Computed values

Crystal; Symmetry; System; Method; Remark; Result
YScCS; P63mc; (11-20) surface, 3.5 Å film; HSE06; -; computed band gap 2.0 eV
Cs₂Cu₂Cd₂Se₃S; No. 8; -; r2SCAN; -; volume 29 Å³/atom
Y5SnS4; I4/m; (001) surface, 11.2 Å film; HSE06; -; work function 2.8 eV
Sc₃Sb₂S; No. 164; (112̄0) surface plane, t_film = 7.8 Å; r2SCAN+SOC; doubtful: it includes the strain energy of another functional's geometry; surface energy 1.0 J/m2
SrNi₂Si₂N; No. 139; (100) surface plane, t_film = 7.6 Å; r2SCAN; -; density of states within about 0.2 eV of the Fermi level 0.373 states/eV per atom
AuGa2Se4; P-42m; Si substituting for Ga, 1 in 8; PBEsol; -; substitution energy 0.1 eV
CuAg₃Cd₂Ge₂S₄Se₄; No. 5; -; r2SCAN; -; formation energy -0.4 eV/atom
half-Heusler LiGaSi; -; (110) surface plane, t_film = 10.3 Å; r2SCAN; -; "mean distance to the nearest neighbour 2.495 Å; distance between the film's outermost nuclei 8.874 Å; shortest distance between two atoms 2.424 Å"
TiPt₄; -; (001)-oriented slab, roughly 14 angstroms thick, using the ordered phase's crystallographic axes, outermost platinum atoms replaced by nickel; r2SCAN; -; work function 4.2 eV
YNiCuSi₂; No. 119; (100) surface plane, t_film = 11.8 Å; r2SCAN; -; surface energy 1.9 J/m2
In₅AlP₅Sb; No. 156; substitutional Si impurity at the P site (site 2 of 5), 1 out of 15; r2SCAN; doubtful: the moment doesn't fit the electron count, so bands are partly filled on this k-mesh; "net spin moment of the cell 0.555 μB; largest spin moment on one atom 0.052 μB"
Zr₃TiMo₂N₆; No. 12; (100) surface plane, t_film = 15.5 Å; HSE06; -; work function 3.9 eV
zircon-type lutetium orthovanadate; No. 141; (100) surface plane, t_film = 10.5 Å; HISS+SOC; doubtful: it includes the strain energy of another functional's geometry; surface energy 0.6 J/m2
Fe₅Ga; No. 12; (100) surface plane, t_film = 13.8 Å; r2SCAN; -; "density of states within about 0.2 eV of the Fermi level 0.517 states/eV per atom; spin polarisation near the Fermi level -28.75 %; largest spin moment on one atom 2.993 μB"
Cu₅Si₂S₇; No. 1; substitutional Cd impurity at the Cu site (site 3 of 3), 1 out of 10; vdW-DF2; -; density of states within about 0.4 eV of the Fermi level 0.363 states/eV per atom
WPt₅; No. 65; (100) surface plane, t_film = 3.9 Å; WC; doubtful: it includes the strain energy of another functional's geometry; surface energy 2.6 J/m2